Task: estimate the r²SCAN result for a Li interstitial (Li$_\text{i}$) in C$_3$MoTi$_3$ in Cmcm.
Answer: interstitial lithium binding energy -2.87 eV, insertion voltage for a single Li atom -2.87 V, ΔV on adding one Li atom 7.7 Å3 and Li-induced change in net cell magnetic moment (one atom added) 0.00 Bohr magnetons

Q: What does r2SCAN+rVV10 give for a Li interstitial (Li$_\text{i}$) in ordered Cd$_{0.5}$Zn$_{0.5}$Te in P-4m2?
A: The interstitial lithium binding energy is -0.31 eV, the insertion voltage for a single Li atom is -0.31 V, the ΔV on adding one Li atom is 22.2 Å3 and the Li-induced change in net cell magnetic moment (one atom added) is 0.00 Bohr magnetons.

Task: estimate the PBEsol result for a Li interstitial (Li$_\text{i}$) in Fe$_4$Ge$_8$HoO$_{28}$Y$_3$ in P1 (remark: may include the filling of a band).
Answer: interstitial lithium binding energy 1.76 eV and insertion voltage for a single Li atom 1.76 V

Q: What does r²SCAN give for a Li interstitial (Li$_\text{i}$) in pyrite platinum pernitride?
A: The interstitial lithium binding energy is -2.75 eV, the insertion voltage for a single Li atom is -2.75 V, the ΔV on adding one Li atom is 9.9 Å3 and the Li-induced change in net cell magnetic moment (one atom added) is 0.00 Bohr magnetons.